crystal, theory, smallest bond length between Rh of the adsorbate and Si of the surface [Å], shortest adsorbate-surface Rh-Rh bond length [Å], smallest bond length between I of the adsorbate and Rh of the surface [Å], d_Rh–I of the adsorbed species [Å]
"RhI on Si-terminated MnP-type RhSi(011), axes b < a < c", rev-vdW-DF2, 2.20, 2.69, 3.08, 2.58